When Cu on the Si site at the coincidence interface between tetragonal WSi2(110) and N-terminated TiN(111) (substituting at the Si site of greatest compression, areal density one solute per 0.71 nm², 4:9 cell matching, rotation angle 0.2°, TiN in-plane strains of 1.2% and 0.4%) is calculated with DFT (r2SCAN) (remark: not checked against measurements; an idealized interface, with no sites tried inside the TiN), the energy of the segregated solute minus that of the solute on a substitutional site in bulk WSi2 is 0.40 eV.
We ran DFT (r2SCAN) on Ta_Si at the (112)[1-10] symmetric tilt grain boundary in C11b WSi2 (solute on the most highly compressed Si site, 0.82 nm² of boundary per solute atom) (remark: not checked against measurements) and found that its energy of the segregated solute minus that of the solute on a substitutional site in bulk WSi2 is -0.32 eV.
When an W-site Mn substitution at the coincidence interface joining tetragonal WSi2(110) to Si-terminated 3C-SiC(111) (solute coverage 1 atom per 0.71 nm², 4:9 coincidence cell, 0.2° rotation, SiC strained -1.7% and -2.5%) is calculated with DFT (r2SCAN) (remark: not checked against measurements; an idealized interface, with no sites tried inside the SiC), the ΔE_seg for the lowest-energy segregation site, bulk WSi2 substitutional reference (negative = attractive) is -1.08 eV.